Compound, Space group, Functional, Formation enthalpy [eV atom⁻¹]
tetragonal BaCu₂P₂, "P4/nmm, No. 129", PET-OMat-S (machine-learned potential), -0.49